the ordered Ta₀.₂₅Nb₀.₇₅ (110) surface (space group Fm-3m) (11.6-Å-thick slab) was studied in PET-OMat-S (machine-learned potential), where its E_surf equals 2.04 J/m2.
YInSc₂N₄ (space group Pmm2) was studied in PET-MAD-S 1.6 (machine-learned potential), where its Hill shear modulus equals 124.1 GPa, its isotropic Young's modulus in the Voigt–Reuss–Hill (VRH) scheme equals 302.5 GPa, its max. Γ phonon freq. (computed cell) equals 608.7 cm⁻¹, its formation energy referenced to the Pmmn phases of YScN₂ and InScN₂ equals -1.288 meV/atom, its Poisson's ratio (Hill) equals 0.219 and its longitudinal wave speed cL in a polycrystal equals 7.710 km s⁻¹.
Within r²SCAN+rVV10, the Hg₃Zn₂CdS₃Se₃ (10-10) surface (space group P31m) (6.2-Å-thick slab) is found to have a CBM depth below vacuum of 4.16 eV.
the ZrSiC₂ (10-10) surface (space group P6₃mc) (11.5-Å-thick slab) was studied in GGA-PBEsol, where its CBM depth below vacuum equals 3.01 eV.